| Compound | Space group | Functional | Remark | Highest-frequency Γ mode without LO–TO splitting [1/cm] |
|---|---|---|---|---|
| Cu2 Mg1 S2 Se2 Si1 | C2 | r2SCANh | without LO-TO splitting | 497 |